First-principles data

Q: What does r2SCAN give for Mg8Pt2Sn [C2/m]?
A: The 44 component of the elastic stiffness tensor in Voigt notation is 44.1 GPa, the 55 component of the elastic stiffness tensor in Voigt notation is 15.4 GPa, the 66 component of the elastic stiffness tensor in Voigt notation is 31.8 GPa, the 15 component of the elastic stiffness tensor in Voigt notation is -9.5 GPa, the 25 component of the elastic stiffness tensor in Voigt notation is 3.4 GPa and the 35 component of the elastic stiffness tensor in Voigt notation is -1.7 GPa.

Q: What does r2SCAN+U give for monoclinic SrAgNiF6 [P2_1/c, #14]?
A: The formation energy per atom is -2.56 eV/atom.